- orthorhombic AcPdO3 (space group #62): r²SCAN rigidity modulus 27 GPa, Young's modulus E 76 GPa
- cubic Nb3Mn (space group #223): PBEsol density ρ 8.67 g/cc, energy above the lowest-energy combination of other phases 90 meV/atom, electronic density of states at the Fermi level N(EF) 1.03 per eV per atom
- monoclinic Nb8Si (space group #12), compare: mixture: BEEF-vdW BEEF-vdW formation energy -0.194 eV atom⁻¹, formation energy uncertainty from the BEEF-vdW ensemble 0.049 eV atom⁻¹, ensemble spread of the energy of decomposition into competing phases 6 meV/atom, fraction of the ensemble in which it is lower in energy than the mixture of competing phases 6 %
- cubic Ba3SrTa2Mo2O12 (space group #224): r²SCAN resultant moment per magnetic site with spin orientations relaxed 0.00 Bohr magnetons
- tetragonal GaIrWO6 (space group #102): r2SCANh theoretical energy gap 1.66 eV
- triclinic TiNb2O5 (space group #1): r2SCAN+U theoretical energy gap 0.48 eV
- TlRuO4 (space group P-1): r²SCAN cell volume per atom 12.3 A^3/atom
- trigonal CoSnNbO6 (space group #150): r2SCAN+U+rVV10 net magnetization 0.00 μ_B/atom